OH-terminated amorphous Al2O3 (7.2 OH nm⁻²), reaction MoCl5 → MoCl4* + Cl* at a full inhibitor layer of pyrrole (bound by pyrrole + OH* → C4H4N* + H2O; 2.7 per nm²), 1.11 nm² cell / r2SCAN+rVV10 (remark: one patch of a glass that a learned potential made; the slab has a lower form) / reacting Mo-O distance at the transition state 2.09 Å / reacting Cl-Al distance at the transition state 2.40 Å / reacting Mo-Cl distance at the transition state 2.63 Å / reacting O-Al distance at the transition state 2.47 Å